At the HISS level, interstitial O in amorphous InGaZnO4 (cooling rate of 270 × 10¹² K/s) (at a site where it rests at charge 0 as a peroxide ion, with O bonded to Zn at 1.91 Å, Ga at 2.05 Å, and O bonded to Ga at 1.98 Å, Zn at 1.99 Å) (remark: a learned potential made the glass; not checked against measurements, and a related check on crystals missed; a single hole may be bound too weakly; one site in one model) shows a (0/-1) charge transition level below the CBM of 1.69 eV, a (-1/-2) charge transition level below the CBM of 1.61 eV, an acceptor ionization energy (0/-1) of 1.68 eV and a (-1/-2) charge transition level above the VBM of 1.76 eV.